Calculated properties

We ran DFT (r2SCAN) on an As-vacancy defect near the interface of pseudomorphically strained Al0.25Ga0.75As on GaAs(001) (3.5-Å depth into GaAs relative to interface 1, bonded to 4 Ga atoms) (remark: one site in one model; shallow levels aren't counted; the defect moves or rebonds away from this site) and found that its lowest-energy charge state with the Fermi level at the GaAs valence band edge is 1 e and its equilibrium charge state with E_F at the conduction band edge of GaAs is -3 e.